First-principles data

Within HISS, low-density amorphous InGaZnO4 (4.75 g/cm³) with one O atom replaced by F (O site with initial bond lengths O–Ga 1.84 and 2.02 Å, O–In 2.25 Å, O–Zn 2.35 Å, Fermi level at the CBM, chemical potentials from ½F2 and ½O2) (remark: a learned potential made the glass; not checked against measurements; one site in one model; includes a lasting rearrangement of the glass) is found to have an E_f (q = -1) of 0.21 eV.

Gd_Zr in zircon (ZrSiO4) (each chemical potential set to the energy per atom of the pure element) was studied in r²SCAN with HSE06 band edges (remark: the guest's 4f shell is frozen; not checked against measurements), where its formation energy (EF = Eg/2) equals 0.86 eV and its thermodynamically stable charge state at EF = E_VBM + Eg/2 equals -1 e.

one Ru atom on free-standing monolayer 1H-MoSe2 with two Se vacancies, one in each face and as close as they can be (at the transition state for passing through) was studied in r²SCAN+rVV10, where its normal distance to the central plane of the 2D layer equals 0.00 Å, its Ru Bader charge equals -0.35 e, its local magnetic moment on the Ru atom from Hirshfeld partitioning equals 1.05 Bohr magnetons, its total spin magnetic moment equals 2 Bohr magnetons, its closest Ru–Mo distance equals 2.27 Å and its sheet deformation energy equals 3.17 eV.

The ligand transfer F* + Si(CH3)3(NMe2) → NMe2* + SiF(CH3)3, which hands NMe2 to a top Hf atom (originally bonded to 5 F and 1 O) on amorphous HfO2 with 6.7 F per nm² (1.19 nm² cell) was studied in rev-vdW-DF2//r²SCAN+rVV10 (remark: not checked against measurements; one patch of a glass that a learned potential made; the surface is metastable, as it has a lower form), where its reactant adsorption energy before reaction (negative means binding) equals -0.98 eV, its reaction energy from the separated reactants to the adsorbed products, before desorption equals -0.29 eV and its ΔEr between separated reactants and separated products, surface in its lowest-lying structure found equals -0.27 eV.

Within transition-state theory on rev-vdW-DF2//r²SCAN+rVV10, the reaction O-H* + MoCl5 → O-MoCl4* + HCl at a full inhibitor layer of acetylacetone (enol) (bound by Hacac + OH* → C5H7O2* + H2O; 3.0 per nm²), less one molecule per cell, on monoclinic ZrO2(-111), hydroxylated (4.5 bridging OH per nm²) (lateral cell area 1.33 nm², under 10 Pa of gas) (remark: not checked against measurements; from a constrained structure, not a true saddle; the reference layer relaxed to a lower form; the top may be a constrained point on the way into the layer; with estimated vibrations) is found to have a log10 of the net rate per site in s⁻¹ at 250 °C, ignoring competing reactions of -1.8, a log10 of the net rate per site in s⁻¹ at 400 °C, ignoring competing reactions of -1.8 and a log10 of the net rate per site in s⁻¹ at 550 °C, ignoring competing reactions of -1.7.

the gas-phase reaction SnCl3(OtBu) → SnCl3(OH) + Me2C=CH2 was studied in transition-state theory on PBE0-D3(BJ) (remark: not checked against measurements), where its base-10 logarithm of the high-pressure limiting rate constant (in s⁻¹) at 200 °C equals -8.4, its base-10 logarithm of the high-pressure limiting rate constant (in s⁻¹) at 300 °C equals -4.5 and its base-10 logarithm of the high-pressure limiting rate constant (in s⁻¹) at 400 °C equals -1.7.

Within CCSD(T)//ωB97X-D3(BJ), the gas-phase DEA reaction HfH2Cl2 + e⁻ → HfH2Cl + Cl⁻ (remark: not checked against measurements) is found to have a thermochemical onset at 0 K of 1.99 eV.

RuO4 adsorbed on a full inhibitor layer of acetic acid (bound by AcOH → C2H3O2* + ½ H2; 7.6 per nm²) on clean Ru(0001) (lateral cell area 1.57 nm², under 10 Pa of gas) was studied in transition-state theory on rev-vdW-DF2//r²SCAN+rVV10 (remark: not checked against measurements; each molecule is taken to wait as the bound ion; the adsorbed precursor is ionized, so this holds only at about one per cell; with estimated vibrations), where its log10 of the equilibrium site occupancy (fraction of sites) by the intact molecule at 250 °C, neglecting reactions equals -2.2.

Within optB88-vdW//r²SCAN+rVV10, the reaction O-H* + HfCp2Me2 → O-Hf(C5H5)2Me* + CH4 (HfCp2Me2 = bis(cyclopentadienyl)dimethylhafnium) at a full inhibitor layer of trimethoxy(propyl)silane (bound by Si(nPr)(OMe)3 + H* → SiC5H13O2* + CH4O; 2.8 per nm²), less one molecule per cell, on amorphous SiO2 with 4.1 OH per nm² (1.45 nm² cell) (remark: not checked against measurements; one patch of a glass that a learned potential made; the slab has a lower form) is found to have an ETS − E(separated reactants) of -0.15 eV, an activation barrier from the adsorbed state of 0.91 eV, an inhibitor-induced shift in transition-state energy (inhibited minus uninhibited surface, each at its best site) of 0.90 eV, an E(adsorbed products) − E(separated reactants) of -2.56 eV and a reaction energy including product desorption, relative to the separated reactants of -2.11 eV.

An In atom (bonded to 5 O; to 6 O without the defect; 3.97 Å from the defect) at an O vacancy (charge +2; the missing O was bonded to 1 In and 3 Ga; nearest metals In at 2.0 Å, Ga at 2.3 Å, Ga at 2.5 Å, Ga at 2.6 Å and Ga at 2.9 Å) in amorphous In-Ga oxide (In:Ga = 1:1) was studied in DFT (r2SCAN) (remark: such values missed their lab check, which had only other elements; a learned potential made the glass), where its ¹¹⁵In nuclear quadrupole coupling constant (C_Q) equals 252 MHz and its η (EFG) equals 0.83.

the gas-phase dissociative ionization e⁻ + ZrMe(OMe) → Zr(OMe) + CH3⁺ + 2 e⁻ was studied in PBE0-D3(BJ)//ωB97X-D3(BJ) (remark: not checked against measurements; a ground state's spin is unsure), where its thermochemical onset at 0 K equals 12.97 eV.

The reaction [C5H4N]* + HfI4 → I* + [C5H4N]HfI3* at a full inhibitor layer of pyridine (bound by pyridine → C5H4N* + ½ H2; 4.7 per nm²), less one molecule per cell, on clean Cu(111) (1.48 nm² supercell) was studied in r²SCAN+rVV10 (remark: not checked against measurements; a product has no bond to the surface, and might desorb), where its E(adsorbed products) − E(separated reactants) equals -1.81 eV.